Calculated properties

[r2SCAN+D3(BJ)] monoclinic LiSiGeAs3 (space group #9) (remark: doubtful: it includes the strain energy of another functional's geometry): E_mix (ref. LiGe2As3 and LiSi2As3, both Imm2) = -1.592 meV per atom